First-principles data

- orthorhombic FrRb2As [Cmcm]: r²SCAN+rVV10 volume 47.7 Å³/atom
- Pt5Al3 [Pbam]: r2SCAN volume 14.5 Å³/atom
- SrAu3Al2 [Pnma]: r2SCAN volume 20.9 Å³/atom
- ScNiRhIn [F-43m]: r2SCAN volume 15.9 Å³/atom
- tetragonal CsRhIrSb2 [I-4m2]: r²SCAN+rVV10 volume 27.3 Å³/atom
- tetragonal V6WMo [P4/mmm]: r2SCAN volume 13.9 Å³/atom
- orthorhombic Ga5As2PS3 [Pmm2]: r2SCAN volume 22.4 Å³/atom
- NiIrF6 [P-31c]: r²SCAN+U volume 11.9 Å³/atom
- orthorhombic gallium vanadate [Pnc2]: r2SCAN volume 9.8 Å³/atom
- La2Ni3InSn4 [P-4m2]: r2SCAN volume 21.8 Å³/atom
- Pm6WO12 [R-3]: r2SCAN volume 14.8 Å³/atom
- orthorhombic Y3PdGe2 [Pnma]: r2SCAN volume 23.4 Å³/atom